With r2SCAN+rVV10, we obtain for the band of the Si-O stretch of OH bonded to Hf and Si (mixed with the torsion of OH bonded to Si; 2 modes per cell) at the reacting site before the step Hf-O-H* + ZnEt2 → Hf-O-ZnEt* + C2H6 (earlier: HfCl4 binds at O-H and loses Cl as HCl, then H2O replaces the grafted group's Cl with OH, releasing HCl (three times)) on low-cristobalite SiO2(101) (single-silanol coverage: 4.9 nm⁻²) (lateral cell size 1.6 nm²) a bond length averaged over the stretching bonds of 1.668 Å, a Cartesian harmonic force constant k coupling the two atoms along their bond of 19.9 eV/Å² and an assigned motion's contribution to the vibrational band of 47 %.